[Cd(C2H7O7P2)(H2O)4]⁺ in aqueous solution, octahedral, singlet, ligand bound by 1 alcohol OH and 1 phosphoryl O, protonated at coordinated alcohol O and phosphoryl O ×3; ligand, in any protonation state: 1-hydroxyethane-1,1-diphosphonate by B3LYP-D4/C-PCM with no outer waters => max. harmonic vib. freq. 3824 cm-1
aqueous [CrO3(C2H5NO2)] complex, tetrahedral, singlet, ligand bound by 1 carboxyl O, protonated at amine N; ligand, in any protonation state: glycinate by B3LYP-D4/C-PCM with no outer waters => max. harmonic vib. freq. 3491 cm-1